Calculations on As3 Cu1 Ge1 Pb1 (P1, No. 1) with r²SCAN+rVV10 (remark: doubtful: it includes the strain energy of another functional's geometry) yield a formation energy referenced to the Cc phases of CuGe2As3 and CuPb2As3 of 7.670 meV/atom.